Sr3AlAs3 in Cmce, carbon at the arsenic position (CAs), at (0, 0.21, 0.4), Wyckoff 8f / r²SCAN+rVV10 with HSE06 band edges / acceptor ionization energy (0/−1): 0.44 eV / acceptor level (0/−1) below Ec: 1.14 eV
Ba2HfSe2S2 in I4/mmm, sulfur antisite on the selenium site (SSe), growth conditions giving the lowest defect formation energy / r²SCAN+rVV10 with HSE06 band edges (remark: further charges may be stable) / defect formation energy E^f for a mid-gap Fermi level: -0.06 eV
BiFe(SeO3)3 in P212121, (001) surface, Se termination above O / r²SCAN+U / surface relaxation Δz of the outer Se atoms (relative to the slab center, outward positive): 0.10 Å
HfZrAu in I4mm, (001) surface, Zr termination above Hf and, on the other side, Au termination above Hf / r2SCAN / mean specific surface energy: 1.61 J/m² / mean tensile surface stress averaged over in-plane directions: 1.3 N/m
Ni31Si12 in P321, (10-11) surface, Ni (out of NiSi) termination above Si and, on the other side, Si (out of NiSi) termination above Ni / r2SCAN / mean specific surface energy: 2.29 J/m² / mean tensile surface stress averaged over in-plane directions: 2.3 N/m
KCuS in Pnma, S vacancy, in the growth that favours it most / r²SCAN+rVV10 with HSE06 band edges (remark: further charges may be stable) / formation energy in the +1 charge state with the Fermi level at the valence band maximum: 2.01 eV / formation energy in the 0 charge state with the Fermi level at the valence band maximum: 2.53 eV
Sr3Al2As4 in C2/c / r²SCAN+rVV10 with HSE06 band edges / p-type doping limit above the VBM: -0.43 eV / n-type doping limit below the CBM: -0.01 eV
FeSnF4 in P-1, (101) surface, ending in half a plane of Fe over F / r²SCAN+U / surface energy σ: 0.35 J/m²
monoclinic HfO2 in P21/c, S on O's site next to Sr on Hf's site / r2SCAN (remark: S_O–Sr_Hf(+4) may not be converged; the host may rearrange around Sr_Hf(0)) / association energy (energy released on pairing) for S_O (q = +4) + Sr_Hf (q = 0) → (S_O-Sr_Hf) (q = +4): 3.72 eV
orthorhombic MnFeP, (100) surface, Mn termination above Fe / r2SCAN / work function Φ: 3.51 eV
CaNi5Si2 in Immm, (011) surface, Ca termination above Ni and, on the other side, Ni termination above Si / r2SCAN / mean specific surface energy: 1.83 J/m² / mean tensile surface stress averaged over in-plane directions: 1.1 N/m
Ge3Se4 in C2/m, (100) surface, ending in half a plane of Ge over 2 Se / r2SCAN / work function Φ: 4.93 eV
SrAg2Sn2 in I4/mmm, (001) surface, a half layer of Sr termination above Sn / r2SCAN / surface relaxation Δz of the outer Sr atoms (relative to the slab center, outward positive): -0.56 Å
MgCdTe2 in Cm, tellurium antisite on the cadmium site (TeCd), 2a site at (0.75, 0, 0.25) / HSE06 (remark: further charges may be stable) / double donor level (+2/+1) above Ev: 0.31 eV / double donor level (+2/+1) below Ec: 2.08 eV / donor level (+1/0) above Ev: 0.65 eV / donor ionization energy (+1/0): 1.74 eV / transition level (0/−2) above Ev: 1.66 eV / transition level (0/−2) below Ec: 0.73 eV
monoclinic sodium hexafluoroscandate, electron self-trapping / r2SCAN / self-trapping energy: 1.95 eV / level position below the CBM: 3.99 eV / energy cost of the lattice distortion: 2.04 eV / hopping energy barrier E_hop: 0.69 eV
Y6Si2TeSe3 in C2/m, (11-2) surface, Y6Si2TeSe3 termination above Y6Si2TeSe3 / r²SCAN+rVV10 / surface energy σ: 0.80 J/m²
Sr5CaO6 in C2/m, (131) surface, ending in Sr5CaO6 over Sr5CaO6, from the bulk band edges / r2SCAN / IP: 4.02 eV
Ag2PdO2 in Immm, (013) surface, O termination above Ag / r2SCAN / surface energy σ: 0.80 J/m²
K3Au3Sb2 in R-3m, Sr on Au's site, in the growth that favours it most / r²SCAN+rVV10 with HSE06 band edges (remark: further charges may be stable) / formation energy in the +1 charge state with the Fermi level at the valence band maximum: 1.22 eV / formation energy in the 0 charge state with the Fermi level at the valence band maximum: 2.60 eV
ZrMnIr in Imma, (101) surface, a half layer of Mn termination above Zr / r2SCAN / surface energy σ: 2.36 J/m²
β-mercury(II) sulfide in F-43m, dilute-limit Fe incorporation / r²SCAN+rVV10 (remark: it replaces Hg; with a chemical potential of -0.4 eV for the replaced atom) / solution energy referenced to the solute's elemental chemical potential: -0.78 eV
Tb2Co2I in P63/mmc, (0001) surface, I termination above Tb and, on the other side, Tb termination above Co / r2SCAN / mean specific surface energy: 0.47 J/m² / mean tensile surface stress averaged over in-plane directions: 0.3 N/m
BaZn2Si2O7 in Cmcm, (111) surface, Ba termination above 2 O, from the bulk band edges / HSE06 / EA: 1.34 eV
Ba2LaNb0.75Bi0.25O6 in C2/m, randomly substituted solid solution / HSE06 / theoretical band gap with SOC: 4.07 eV
Zr3CoNiPdAl3 in P-6, (11-21) surface, CoPd termination above Zr and, on the other side, NiAl termination above Zr / r2SCAN / mean specific surface energy: 1.90 J/m² / mean tensile surface stress averaged over in-plane directions: 1.7 N/m
BiO(NO3) (bismuthyl nitrate) in Pcca, lithium at an interstitial site (Li_i) / r²SCAN+rVV10 with HSE06 band edges (remark: further charges may be stable) / zero-phonon line for hole capture in charge state 0: 3.28 eV / reorganisation energy λ for hole capture by a centre of charge 0: 1.64 eV / PL band maximum ħω_max for radiative capture of a VBM hole in charge state 0: 1.64 eV / emission linewidth at 300 K for hole capture by the 0 charge state: 0.88 eV
bixbyite diindium trioxide, germanium-zinc pair (GeIn–ZnIn) / HSE06 (remark: shallow levels aren't counted) / highest thermodynamically stable charge state: 1 e / most negative thermodynamically stable charge state: 0 e
LaAg2 in Imma, (001) surface, ending in 2 Ag over La / r2SCAN / work function Φ: 3.79 eV
BiPdTe in P213, (111) surface, a half layer of Te termination above 3 Bi / r²SCAN+rVV10 / work function Φ: 4.53 eV
PN2H (phosphorus nitride imide) in P212121, (100) surface, H (out of NH) termination above N, N (out of NH) and P / r2SCAN / surface relaxation Δz of the outer H atoms (relative to the slab center, outward positive): 0.02 Å
chalcopyrite GaAlN2, magnesium at the gallium position (MgGa) / r²SCAN with HSE06 band edges (remark: further charges may be stable) / unpaired electron number in the q = 0 state: 1 / unpaired electron number in the q = -1 state: 0.00
ZnZr(SO4)3 in R3c, (11-20) surface, 4 O termination above S and S, from the bulk band edges / r2SCAN / EA: 5.10 eV